crystal & system & functional & remark & result \\
\hline
hafnium-doped wurtzite GaN (6.25% of the cation sites) with 2.08% compensating cation vacancies & cell and ions relaxed to zero stress, single Ga44Hf3N48 SQS cell & r2SCAN+rVV10 & - & unit-cell volume per cation site 23.08 Å3; c/a 1.619; internal parameter u averaged over the cell 0.3812 \\
t-Hf0.5Zr0.5O2:Ga (P42/nmc) with 6.25% Ga on the cation sublattice and 1.56% charge-compensating V_O on the O sublattice & lattice-matched to the polar phase's (111) plane under -3% biaxial strain, own minimum-energy orientation, cation disorder from a single Hf15Zr15Ga2O63 SQS & r2SCAN+rVV10 & the tetragonal cell is distorted, and is tetragonal only on average & unit-cell volume per cation site 33.63 Å3; average in-plane normal stress, (σ1 + σ2)/2, tension positive 0.0 GPa \\
HfO2 in the tetragonal P42/nmc structure with Ta replacing 3.12% of the cations and N replacing 1.56% of the anions & cell and ions relaxed to zero stress, single Hf31TaO63N SQS cell & r2SCAN+rVV10 & the tetragonal cell is distorted, and is tetragonal only on average & unit-cell volume per cation site 33.25 Å3 \\
orthorhombic antipolar ZrO2 (space group No. 61, Pbca) containing yttrium on 6.25% of its cation sites and charge-balancing oxygen vacancies on 1.56% of its O sites & lattice-matched to the polar phase's (001) plane under +2% biaxial strain, own minimum-energy orientation, cation disorder from a single Zr30Y2O63 SQS & r2SCAN+rVV10 & - & unit-cell volume per cation site 34.67 Å3; average in-plane normal stress, (σ1 + σ2)/2, tension positive 6.5 GPa \\